First-principles data

Ag₅Pd₆S (Immm) / r²SCAN / Drude plasma energy ħΩ_p: 3.25 eV / r.m.s. Fermi speed: 4.36 ×10⁵ m/s / ρ·λ: 21.2 ×10⁻¹⁶ Ω m² / smallest intraband plasma frequency: 2.99 eV / max. plasma freq.: 3.59 eV / resistivity–mean free path product along the best axis: 18.1 ×10⁻¹⁶ Ω m²
Hf₅ScN₃ (C2/m) / r²SCAN / C46: 54.5 GPa
SrPdCuSi2 (I-4m2) / r²SCAN / Sr 4d PDOS at EF (states/eV/Sr atom): 0.43 / Pd 4d PDOS at EF (states/eV/Pd atom): 0.31 / Cu 3d PDOS at EF (states/eV/Cu atom): 0.15 / Si 3p PDOS at EF (states/eV/Si atom): 0.46
Nb₂PaKO₈ (P3̄m1) / r²SCAN / mean net atomic charge of K from Bader analysis: 0.89 e / mean net atomic charge of Pa from Bader analysis: 3.08 e / mean net atomic charge of Nb from Bader analysis: 2.71 e / mean net atomic charge of O from Bader analysis: -1.17 e